- Ti2VTeSe4 (P-1): r2SCAN+rVV10 volumetric mass density 5.52 g cm⁻³, energy relative to competing phases 52 meV/atom, E_coh per atom 4.63 eV per atom, total density of states (TDOS) at EF 0.06 per eV per atom